Calculated properties

Task: estimate the PET-OMat-S (machine-learned potential) result for the CaCuP (11-20) surface in P63/mmc (6.0-Å-thick slab).
Answer: surface formation energy 1.15 J m-2

Q: What does GGA-PBE give for the RuIr (11-20) surface in P-6m2 (5.4-Å-thick slab) (remark: doubtful: it includes the strain energy of another functional's geometry)?
A: The surface formation energy is 3.33 J m-2.

Task: estimate the RPBE result for the rock-salt lithium iodide (110) surface (8.4-Å-thick slab) (remark: doubtful: it includes the strain energy of another functional's geometry).
Answer: surface formation energy 0.08 J m-2

Task: estimate the MACE-MPA-0 (machine-learned potential) result for the (100) surface of NbMnGe4 in C2/m (8.4 Å film).
Answer: surface formation energy 0.79 J m-2

Q: What does r²SCAN give for the NbZrN2 (11-20) surface in P-6m2 (7.6-Å-thick slab) (remark: doubtful: it includes the strain energy of another functional's geometry)?
A: The surface formation energy is 2.54 J m-2.

Task: estimate the GGA-PBE result for the (100) surface of CsScF4 in I-4m2 (4.1 Å film) (remark: doubtful: it includes the strain energy of another functional's geometry).
Answer: surface formation energy 0.07 J m-2

Task: estimate the PW91 result for the (11-20) surface of InGaBP3 in P3m1 (5.6 Å film) (remark: doubtful: it includes the strain energy of another functional's geometry).
Answer: surface formation energy 0.43 J m-2

Task: estimate the PET-OMat-S (machine-learned potential) result for the Si4C (11-20) surface in R3m (3.5-Å-thick slab).
Answer: surface formation energy 0.66 J m-2